DFT results

- t-ZrO2, sodium interstitial: r2SCAN with HSE06 band edges (remark: further charges may be stable) PL FWHM (300 K, hole capture, initial charge 0) 0.55 eV
- corundum-type Mg4Nb2O9, magnesium-site lithium, crystallographic site 4d, x/a = 1/3, y/b = 2/3, z/c = 0.02: r2SCAN with HSE06 band edges (remark: further charges may be stable) FWHM at 300 K of the luminescence from electron capture by a centre of charge 0 0.75 eV
- scheelite-type YVO4, hydrogen interstitial: r2SCAN with HSE06 band edges PL FWHM (300 K, hole capture, initial charge 0) 0.67 eV
- SrAl2Se4 in Cccm, No. 66, selenium-site fluorine, at fractional coordinates (0.24, 0.92, 0), position 8l: r2SCAN+rVV10 with HSE06 band edges PL FWHM (300 K, hole capture, initial charge 0) 0.63 eV
- Sr3AlAs3 in Cmce, No. 64, aluminum-site magnesium: r2SCAN+rVV10 with HSE06 band edges (remark: further charges may be stable) FWHM at 300 K of the luminescence from electron capture by a centre of charge 0 0.28 eV
- CsAgCl2 in Cmcm, No. 63, chlorine-site fluorine, 4c site (0, 0.72, 0.25): r2SCAN+rVV10 with HSE06 band edges PL FWHM (300 K, hole capture, initial charge -2) 0.64 eV
- CaBi2O4 in C2/c, O vacancy, site 8f at 0.1 0.06 0.28: r2SCAN with HSE06 band edges (remark: further charges may be stable) PL FWHM (300 K, hole capture, initial charge +1) 0.70 eV
- HfSnS3 in Pnma, No. 62, antisite tin on the sulfur sublattice, 4c site (0.17, 0.25, 0.49): r2SCAN+rVV10 with HSE06 band edges (remark: further charges may be stable) PL FWHM (300 K, hole capture, initial charge +1) 0.37 eV
- Sn(PF6)F in P1, No. 1, fluorine-site sulfur, site 1a: 0.03 0.95 0.43: r2SCAN+rVV10 with HSE06 band edges (remark: further charges may be stable) FWHM at 300 K of the luminescence from electron capture by a centre of charge 0 0.77 eV
- Ca2GeSiN4 in I-4, No. 82, germanium-site aluminum: r2SCAN with HSE06 band edges FWHM at 300 K of the luminescence from electron capture by a centre of charge 0 0.57 eV
- ordered Mg0.5Zn0.5O in Pmc2_1, No. 26, magnesium-site iron: r2SCAN with HSE06 band edges PL FWHM (300 K, hole capture, initial charge 0) 0.61 eV
- NaBS2O8 in P2/c, No. 13, vacancy on the sodium sublattice: r2SCAN with HSE06 band edges (remark: further charges may be stable) FWHM at 300 K of the luminescence from electron capture by a centre of charge 0 0.96 eV
- BaSe3 in P-42_1m, No. 113, selenium-site phosphorus, 2c site (0, 0.5, 0.17): r2SCAN+rVV10 with HSE06 band edges FWHM at 300 K of the luminescence from electron capture by a centre of charge 0 0.34 eV
- InP, indium-site iron: DD-RSH-CAM FWHM at 300 K of the luminescence from electron capture by a centre of charge 0 0.33 eV
- brannerite-type MgV2O6, vacancy on the oxygen sublattice, atomic position 4i: 0.35, 0, 0.89: r2SCAN with HSE06 band edges (remark: further charges may be stable) PL FWHM (300 K, hole capture, initial charge +1) 0.57 eV
- Ba4B2ON4 in Cmce, No. 64, oxygen-site carbon: r2SCAN with HSE06 band edges FWHM at 300 K of the luminescence from electron capture by a centre of charge +1 0.46 eV
- chalcopyrite MgSnAs2 in I-42d, Sn on Mg's site: r2SCAN+rVV10 with HSE06 band edges PL FWHM (300 K, hole capture, initial charge +1) 0.22 eV
- Ruddlesden-Popper Sr2HfO4 in I4/mmm, Sr vacancy: r2SCAN with HSE06 band edges (remark: further charges may be stable; The perfect crystal gains by a distortion that a defect or a carrier set off in another calculation, so it is probably unstable at 0 K, and these numbers are for the undistorted form) FWHM at 300 K of the luminescence from electron capture by a centre of charge -1 0.70 eV
- Cu2MgSiSe4 in Pmn21, P on Si's site: DFT-HSE06 PL FWHM (300 K, hole capture, initial charge 0) 0.33 eV
- TiSi2O6 in C2/c, Mn on Ti's site: r2SCAN with HSE06 band edges (remark: further charges may be stable) PL FWHM (300 K, hole capture, initial charge -1) 0.72 eV
- ordered Cd0.25Zn0.75Te in P-43m, No. 215, tellurium-site fluorine: r2SCAN+rVV10 with HSE06 band edges FWHM at 300 K of the luminescence from electron capture by a centre of charge 0 0.44 eV
- AlGeO3 in P-31m, F on O's site: r2SCAN with HSE06 band edges (remark: further charges may be stable) PL FWHM (300 K, hole capture, initial charge -1) 0.67 eV
- Dy2O3 in Ia-3, No. 206, molybdenum interstitial: DFT-HSE06 (remark: further charges may be stable) PL FWHM (300 K, hole capture, initial charge +2) 0.61 eV
- Mg2VN3 in Cmc2_1, No. 36, vacancy on the nitrogen sublattice, 8b (0.15, 0.18, 0.58): r2SCAN with HSE06 band edges (remark: further charges may be stable) FWHM at 300 K of the luminescence from electron capture by a centre of charge +2 0.43 eV